Compound & Symmetry & Method & Result \\
\hline
Th$_{3}$Pd$_{20}$Ge$_{6}$ & Fm$\bar{3}$m & PBEsol & weighted surface energy γ̄ (Wulff shape) 1.28 J m-2; Wulff area fraction of the main facet family 78 %; Wulff shape flatness 1; elongation of the equilibrium morphology 1; Wadell sphericity of the Wulff polyhedron 0.91; formation energy ΔE$_{f}$ for a 5 nm crystallite -0.530 eV/atom \\
Y2Ti(AsF6)4F6 & C2/m & r2SCAN & weighted surface energy γ̄ (Wulff shape) 0.12 J m-2; Wulff area fraction of the main facet family 54 %; Wulff shape flatness 2.85; elongation of the equilibrium morphology 1.32; formation energy ΔE$_{f}$ for a 5 nm crystallite -2.882 eV/atom \\
NaYOs3Si3 & P4/nmm & r2SCAN & weighted surface energy γ̄ (Wulff shape) 0.60 J m-2; Wulff area fraction of the main facet family 80 %; Wulff shape flatness 7.8; elongation of the equilibrium morphology 1; Wadell sphericity of the Wulff polyhedron 0.50; formation energy ΔE$_{f}$ for a 5 nm crystallite -0.401 eV/atom \\
Mn$_{16}$Ni$_{3}$ZnBi$_{8}$ & P422 & r2SCAN & weighted surface energy γ̄ (Wulff shape) 0.72 J m-2; Wulff area fraction of the main facet family 61 %; Wulff shape flatness 1; elongation of the equilibrium morphology 1.31; Wadell sphericity of the Wulff polyhedron 0.88; formation energy ΔE$_{f}$ for a 5 nm crystallite 0.048 eV/atom \\